Calculated properties

Cd3MgSeTe3 (space group R3m) / DFT (PBEsol) / hole mass (harmonic mean over directions) 0.176 m_e / shear modulus (Hill average) 13.76 GPa / Young's modulus (Hill average) 37.22 GPa / elastic constant C11 64.12 GPa / elastic constant C12 32.56 GPa
La2Al2SeS3 (space group Pm, No. 6) / AM05 / hole mass (harmonic mean over directions) 0.718 m_e
SrN3F (space group P21/m, No. 11) / DFT (r2SCAN) (remark: doubtful) / hole mass (harmonic mean over directions) 2.293 m_e
Sr6HfO8 (space group Fm-3m, No. 225) / r²SCAN+rVV10 (remark: doubtful) / hole mass (harmonic mean over directions) 1.386 m_e
Au2Al2SeS3 (space group C2) / HLE17 (remark: doubtful) / hole mass (harmonic mean over directions) 1.027 m_e
Pb4CdS5 (space group I4/m) / TASK / hole mass (harmonic mean over directions) 0.363 m_e
Zn2InPN4 (space group I-4, No. 82) / TASK (remark: doubtful) / hole mass (harmonic mean over directions) 0.984 m_e
KRhS2 (space group P-3m1, No. 164) / vdW-DF-cx / hole mass (harmonic mean over directions) 1.294 m_e